chlorine interstitial defect in amorphous In-Ga-Zn oxide of metal composition In:Ga:Zn = 4:1:1, Fermi energy at E$_C$, chemical potential set by ½Cl$_2$ by HISS (remark: a learned potential made the glass; not checked against measurements) -> root-mean-square deviation of the formation energy from its site average, charge -1 0.52 eV